First-principles data

formula; space group; system; method; elastic Debye temperature θD [K]; measured
NaLi₂LuP₂; P3̄m1; -; PBEsol; 400.6; -
copper(I) telluride (Cu₂Te); P2₁/c; -; r2SCAN+D3(BJ); 234.1; Cu2Te (hexagonal, P6/mmm): Debye temperature 220 K
MgCu₂HfTe₄; I4̄2m; -; PBEsol; 149.1; -
Ba₄Ru₂SO₇; C2/m; -; PBEsol; 336.1; -
V₁₀Os; C2/m; -; PBEsol; 377.5; -
Hf₂MoIn; P4/mmm; -; PBEsol; 273.6; -
Pt₂NiSn; P4/mmm; -; GAM; 321.2; -
AuAlSnSe₄; I4̄; -; HSE06; 189.6; -
CsBiS₂; R3m; on the lattice of RbBiS2; PBEsol; 216.3; -
Ti2CoIrGe2; Pmc21; -; PBEsol; 409.0; -
Ti₂InSi; P4/mmm; -; r2SCAN; 385.5; -
NbRuCoGa; F-43m; on the lattice of NbRuCoAl; r2SCAN; 395.8; -